Simulation summary

[r2SCAN meta-GGA] AgIn₃Sn₂S₈ [R3m, rhombohedral], Bi replacing Sn (6-fold site), on 1 of 4 sublattice sites: lattice parameter along the a axis = 7.765 Å, cell length c = 19.56 Å, average nearest-neighbor distance at the 6-coordinate dopant site = 2.861 Å, change in average atomic volume = 1.938 %
[r2SCAN meta-GGA] KAgF₃ (potassium trifluoroargentate(II)) [Pnma, orthorhombic], (100) surface, 9.2 Å thick film: WF = 6.35 eV